{"compound": "chalcopyrite CuAlSe₂", "space_group": "I-42d, No. 122", "system": "tellurium substituting for aluminum (Te(Al)), 1 in 8", "method": "vdW-DF2", "remark": "doubtful", "net spin moment of the cell [μB]": 0.332, "largest spin moment on one atom [μB]": 0.064}
{"compound": "MnSbS2Br", "space_group": "C2/m", "system": "Cr substituting for Mn (next to 4 Br and 2 S), 16.7% Cr", "method": "revTPSS", "net spin moment of the cell [μB]": 29, "largest spin moment on one atom [μB]": 4.430}
{"compound": "MgZn₃S₄", "space_group": "Cm, No. 8", "system": "gallium substituting for zinc (Ga(Zn)) (site 1 of 3), 1 in 12", "method": "HSE06", "remark": "doubtful", "net spin moment of the cell [μB]": 0.500, "largest spin moment on one atom [μB]": 0.143}
{"compound": "SrRuCoO₆", "space_group": "P312, No. 149", "system": "neutral ruthenium self-interstitial (Ruᵢ), 27-atom cell", "method": "AM05", "remark": "doubtful: the moment doesn't fit the electron count, so bands are partly filled on this k-mesh", "net spin moment of the cell [μB]": 2.856, "largest spin moment on one atom [μB]": 1.290}
{"compound": "infinite-layer LaNiO₂", "system": "barium substituting for lanthanum (Ba(La)), 1 in 8", "method": "PBEsol", "remark": "doubtful", "net spin moment of the cell [μB]": 1.816, "largest spin moment on one atom [μB]": 0.203}
{"compound": "In₃AlAs₃Sb", "space_group": "Pmm2, No. 25", "system": "neutral aluminum on the antimony site (Al(Sb)), 32-atom cell", "method": "optB88-vdW", "remark": "doubtful: the moment doesn't fit the electron count, so bands are partly filled on this k-mesh", "net spin moment of the cell [μB]": 0.903, "largest spin moment on one atom [μB]": 0.220}
{"compound": "B3 BeTe", "system": "cobalt substituting for beryllium (Co(Be)), 1 in 16", "method": "r²SCAN+rVV10", "net spin moment of the cell [μB]": 3, "largest spin moment on one atom [μB]": 2.317}
{"compound": "lambda-MnO₂", "system": "neutral manganese vacancy (V(Mn)), 24-atom cell", "method": "r2SCAN", "remark": "not the ground state", "net spin moment of the cell [μB]": 17, "largest spin moment on one atom [μB]": 2.672}
{"compound": "Ba2CaCr2O6", "space_group": "I4/mmm", "system": "neutral Cr vacancy, 44-atom cell", "method": "r²SCAN+rVV10", "net spin moment of the cell [μB]": 18, "largest spin moment on one atom [μB]": 2.420}
{"compound": "Mg3Cd3S5Te", "space_group": "Cm", "system": "neutral Mg vacancy (next to 4 S), 36-atom cell", "method": "r2SCAN", "remark": "doubtful: the moment doesn't fit the electron count, so bands are partly filled on this k-mesh", "net spin moment of the cell [μB]": 1.006, "largest spin moment on one atom [μB]": 0.305}
{"compound": "KV₃O₈", "space_group": "P2₁/m, No. 11", "system": "barium substituting for potassium (Ba(K)), 1 in 4", "method": "PBEsol", "remark": "doubtful: the moment doesn't fit the electron count, so bands are partly filled on this k-mesh", "net spin moment of the cell [μB]": 0.791, "largest spin moment on one atom [μB]": 0.147}
{"compound": "Na₂MgH₄S₂O₈", "space_group": "P-1, No. 2", "system": "arsenic substituting for oxygen (As(O)) (site 4 of 4), 1 in 16", "method": "rev-vdW-DF2", "net spin moment of the cell [μB]": 1, "largest spin moment on one atom [μB]": 0.329}